Simulation summary

formula	case	functional	remark	average Bader charge per cation in cation layer 7 from the P+ surface [e]	average Bader charge per cation in cation layer 8 from the P+ surface [e]
slab model of the orthorhombic Pca21 HfO₂ (011) surface (free-standing, 8 cation layers)	top and bottom surfaces each with 3 adsorbed NH₃ per 37 Å² cell, polar direction c	r2SCAN+rVV10	not checked against measurements	2.65	2.63